{"formula": "amorphous HfO2 with 6.7×10¹⁴ OH/cm²", "case": "benzaldehyde adsorbed, lateral cell area 1.19 nm², under 10 Pa of gas", "xc": "transition-state theory on ωB97M-V//r2SCAN+rVV10", "remark": "not checked against measurements; one patch of a glass that a learned potential made", "log10 of the fractional coverage of physisorbed or chemisorbed intact molecules in equilibrium with the gas at 250 °C, not counting reactions": -0.8}
{"formula": "tetragonal (P42/nmc) Hf0.5Zr0.5O2 with Ca on 3.12% of the cation sites and compensating vacancies on 1.56% of the O sites", "case": "clamped to the polar phase's (111) plane at -1% biaxial strain, in its own lowest orientation, one quasi-random Zr16Hf15CaO63 cell", "xc": "DFT (LDA)", "remark": "not checked against measurements; the tetragonal cell is distorted, and is tetragonal only on average", "mean electronic dielectric constant": 5.30}